[transition-state theory on HSE06-D3(BJ)//r²SCAN+rVV10] a-HfO₂ (6.7 OH/nm²), reaction [C6H6N]* + HfCpCl3 → Cl* + [C6H6N]Hf(C5H5)Cl2 (HfCpCl3 = trichloro(cyclopentadienyl)hafnium) at a full inhibitor layer of aniline (bound by aniline + OH* → C6H6N* + H2O; 4.2 per nm²), cell footprint 1.19 nm², gas pressure set to 10 Pa (remark: not checked against measurements; one patch of a glass that a learned potential made; with estimated vibrations): log₁₀ of the net reaction rate per surface site (s⁻¹) at 150 °C, side reactions ignored = -12.0, log₁₀ of the net reaction rate per surface site (s⁻¹) at 250 °C, side reactions ignored = -10.2, log₁₀ of the net reaction rate per surface site (s⁻¹) at 350 °C, side reactions ignored = -9.0
[transition-state theory on optB88-vdW//r²SCAN+rVV10] bare (111) face of copper, reaction Co(CO)3(NO) → Co(CO)3* + NO* at a full inhibitor layer of aniline (bound by aniline → C6H6N* + ½ H2; 5.4 per nm²), less one molecule per cell,, cell footprint 1.48 nm², gas pressure set to 10 Pa (remark: not checked against measurements; from a constrained structure, not a true saddle; the product can fall back, so it assumes a further step that takes 1 s; the top may be a constrained point on the way into the layer; with estimated vibrations): log₁₀ of the net reaction rate per surface site (s⁻¹) at 150 °C, side reactions ignored = -30.6, log₁₀ of the net reaction rate per surface site (s⁻¹) at 250 °C, side reactions ignored = -27.2, log₁₀ of the net reaction rate per surface site (s⁻¹) at 350 °C, side reactions ignored = -24.9